DFT results

interstitial C hopping along the (011) twin boundary in MnP-type NiSi by DFT (r2SCAN) (remark: not checked against measurements) => segregation energy from the same defect in bulk NiSi (negative if bound) -0.66 eV